DFT results

BaHg2Si2Se7 (Pc, no. 7), (001) biaxial strain, ε = +1% / PET-MAD-S 1.6 (machine-learned potential) / E(ε) − E(0) 0.566 meV/atom / mean biaxial stress (tension positive) 0.300 GPa
ordered ZnS0.8Se0.2 (I-4m2, no. 119), (001) biaxial strain, ε = -1.2% / Stillinger-Weber (force field) / E(ε) − E(0) 1.773 meV/atom / mean biaxial stress (tension positive) -1.181 GPa
ordered Mg0.5Zn0.5O (P3m1, no. 156), (0001) biaxial strain, ε = +1% / CHGNet 0.3.0 (machine-learned potential) / E(ε) − E(0) 1.160 meV/atom / mean biaxial stress (tension positive) 1.427 GPa
CuWO4 (P-1), +1% uniaxial strain along [010], other dimensions held / MACE-MPA-0 (machine-learned potential) / E(ε) − E(0) 0.809 meV/atom / uniaxial stress σ (positive in tension) 2.170 GPa
WGeSi (Cmcm), +2% biaxial strain in the (010) plane / PET-OMAD-S (machine-learned potential) / E(ε) − E(0) 14.99 meV/atom / mean biaxial stress (tension positive) 8.198 GPa
skutterudite rhodium triantimonide, (001) biaxial strain, ε = -2.4% / revTPSS / E(ε) − E(0) 20.21 meV/atom / mean biaxial stress (tension positive) -5.678 GPa
TlBiSe2 (R-3m), +2.4% biaxial strain in the (0001) plane / PBEsol / E(ε) − E(0) 6.521 meV/atom / mean biaxial stress (tension positive) 1.490 GPa
t-zirconia, (110) biaxial strain, ε = -0.75% / PET-OMAD-S (machine-learned potential) / E(ε) − E(0) 1.537 meV/atom / mean biaxial stress (tension positive) -3.084 GPa
Sn2PtS2Se4, sheet, +0.8% biaxial strain in its plane / SevenNet-l3i5 (machine-learned potential) / E(ε) − E(0) 1.016 meV/atom / avg. in-plane σ2D (tension > 0) 0.494 N/m
ordered W0.5Mo0.5N (P3m1, no. 156), +2.4% biaxial strain parallel to (0001), zero out-of-plane strain / PET-MAD-S 1.6 (machine-learned potential) / E(ε) − E(0) 18.22 meV/atom / mean biaxial stress (tension positive) 10.02 GPa
GeC5Si2 (Cm), -2% uniaxial strain along [100] / MACE-MPA-0 (machine-learned potential) / E(ε) − E(0) 5.646 meV/atom / uniaxial stress σ (positive in tension) -9.411 GPa
Zr2Nb3C2N3 (Cm, no. 8), under uniaxial strain of +3% in the [100] direction / PET-OMAD-S (machine-learned potential) / E(ε) − E(0) 8.977 meV/atom / uniaxial stress σ (positive in tension) 8.511 GPa
BiCoS3 (P4mm), +2% uniaxial strain along [001], other dimensions held / PET-OMat-S (machine-learned potential) (remark: doubtful: it relaxed to a cell whose proportions differ from the given one's by over 8%) / E(ε) − E(0) 1.417 meV/atom / uniaxial stress σ (positive in tension) 1.122 GPa
ordered Hf0.5Zr0.5C (R-3m, no. 166), (0001) biaxial strain, ε = -3.6% / SevenNet-0 (machine-learned potential) / E(ε) − E(0) 48.87 meV/atom / mean biaxial stress (tension positive) -17.52 GPa
BaSrW2O8 (I-4, no. 82), (001) biaxial strain, ε = +0.75% / LAK / E(ε) − E(0) 0.443 meV/atom / mean biaxial stress (tension positive) 0.926 GPa
MgZnSi2O6 (R3, no. 146), (10-10) biaxial strain, ε = +1.5% / rigid-ion Morse (force field) / E(ε) − E(0) 4.369 meV/atom / mean biaxial stress (tension positive) 4.831 GPa